Calculated properties

perovskite compound KNbO$_3$, single-domain (111) film, -2% epitaxial strain, R3m phase, pseudocubic setting a ≤ b ≤ c, T = 0 K, fixed strain
functional: r2SCAN+rVV10 with PBEsol's Born charges and ε∞
remark: this method missed its lab check; the cell is polar, so this may be a frozen ferroelectric's response
out-of-plane differential permittivity averaged over fields from −1 to +1 MV/cm: 39.4
induced OOP polarization at 1 MV/cm (dielectrically stiffer sense): 3.11 μC/cm²
electrostatic energy density stored at 1 MV/cm in the dielectrically stiffer direction along the film normal: 1.55 J/cm³

rhodium monosilicide [Pnma], Ag interstitial defect (Ag$_{\mathrm{i}}$)
functional: r²SCAN
remark: not checked against measurements; it pushes an atom of Rh off its site
dissolution energy of Ag, referenced to bulk Ag: 4.08 eV

amorphous HfO2 on amorphous In3GaZn2O8, added O atom (bonded to 3 Hf at 2.13 to 2.23 Å; 2.8 Å into the amorphous HfO2 from the interface) at interstitial O (charge 0; 2.8 Å into the amorphous HfO2 from the interface) in a stack
functional: r2SCAN ΔSCF on HSE06 geometries
remark: atoms' shifts narrowly missed their lab check; one small model of the interface; includes a wider rearrangement of the stack; atoms move off their sites
ΔE$_B$(O 1s) referenced to the average line position inside the a-HfO$_2$ layer without the defect: -0.15 eV

non-crystalline GeSe, reaction Ge-Ge + HCl → Ge-Cl + H-Ge of one molecule with one Ge-Ge bond, lowest obtained in a survey of bonds of the same type
functional: r2SCAN+rVV10
remark: this method missed its lab check on reaction energies; a learned potential made the glass
reaction energy relative to the gas-phase molecule and the pristine glass (negative = exothermic): -0.42 eV

substitutional Al on the W site next to S vacancy in freestanding 2H-WS$_2$ monolayer
functional: rev-vdW-DF2
remark: not checked against measurements
E$_b$ for neutral defects (> 0 is attractive): 1.19 eV

reaction Co(acac)2* → Co(acac)* + acac* on Si-terminated CoSi2(111) precovered with 2.7 acac per nm², 1.49 nm² cell, acac: acetylacetonate
functional: rev-vdW-DF2
remark: this method missed its lab check on clean surfaces' barriers; the barrier may be far too high, as the path may not begin at the reactant's lowest pose; the layer rearranges into a higher form than its reference, and a lower one may exist; the search may have missed a lower arrangement of the layer
E$_{TS}$ relative to the gas-phase reactant: 0.71 eV

hafnium zirconate [Pc], Rh-for-Hf substitution (Rh$_{\mathrm{Hf}}$), net magnetization 1 μB (q = -2), 0 μB (q = -3), metastable geometry for q = -3
functional: r²SCAN
remark: a lower electronic state was found; the host also self-traps holes; such values missed their lab check
PL band width W(0 K) for hole capture by the -3 state: 0.48 eV

gaseous pyridine, C atom (bonded to H and 2 C; the lower in binding energy of 2 such; one of 2 alike), one molecule in free space
functional: CCSD(T) with a fixed core hole on r2SCAN+rVV10 geometries
carbon 1s core-electron binding energy shift (ΔCEBE) from C bonded to 4 H in gaseous CH$_4$: -0.10 eV